Calculated properties

HISS gives N on O's site in amorphous InGaZnO4 of low density (4.75 g/cm³) (at an O site originally bonded to In at 2.11 Å, In at 2.14 Å, In at 2.26 Å) (remark: a learned potential made the glass; not checked against measurements, and a related check on crystals missed; a single hole may be bound too weakly; one site in one model) a (+/0) charge transition level below the CBM of 1.59 eV, a (0/−) charge transition level below the CBM of 0.68 eV, a (+/0) charge transition level above the VBM of 2.06 eV and a (0/−) charge transition level above the VBM of 2.96 eV.